Computed values

We ran LDA on a freestanding sheet of ordered Mo0.5W0.5Se2 and found that its average nearest-neighbor distance is 2.503 Å, its z_max − z_min of the atomic positions is 3.325 Å, its cell length a is 3.245 Å, its length of lattice vector b is 5.621 Å and its average distance from the Se site to its 3 nearest neighbors is 2.505 Å.

When TaMoSe4 (P-6m2) (+1.6% uniaxial strain along [11-20], other dimensions held) is calculated with rev-vdW-DF2, the theoretical E_gap is 0.00 eV.

We ran LDA on HgTlAsCl (P3m1) (at 2 GPa) and found that its mean atomic volume is 27.6 A^3/atom.

When Al4Te2SeS (Pm) (+1% biaxial strain in the (100) plane) is calculated with LDA, the CBM effective mass is 0.57 m_0.

We ran MACE-MPA-0 (machine-learned potential) on monoclinic GeSiN2O (Cc) (biaxially strained by +1.5% in the (001) plane) and found that its mean atomic volume is 13.6 A^3/atom.

When Au2AlSn (P-6m2) (-0.75% uniaxial strain along [0001]) is calculated with SCAN, the mean atomic volume is 20.0 A^3/atom.

We ran HSE06@PBE on InAlN2 (P3m1) (+1.5% biaxial strain in the (0001) plane) and found that its theoretical minimum direct band gap is 2.182 eV. Experiment gives Al0.5In0.5N (alloy, wurtzite, P63mc) an optical gap of 2.56 eV (film, sputtered on sapphire, degenerate n-type 10^20-10^21 cm-3, Burstein-Moss shifted).

When tetragonal SrCeAlO4 (I4mm) is calculated with PET-OMat-S (machine-learned potential), the lowest zone-center optical phonon frequency (negative if imaginary) is 113.0 1/cm.